| Formula | Space group | Case | Method | Remark | Pt self-force constant along the softest principal axis [eV/Å²] | on-site force constant of Pt along the intermediate principal axis [eV/Å²] | Maximum principal value of the onsite force-constant tensor Φii of the platinum atom [eV/Å²] |
|---|---|---|---|---|---|---|---|
| zinc-blende InP | F-43m | interstitial Pt, neutral | DFT-HSE06 | from a small supercell, whose images affect the defect strongly; rough, as an atom is too loosely held to be harmonic | 2.8 | 7.1 | 8.0 |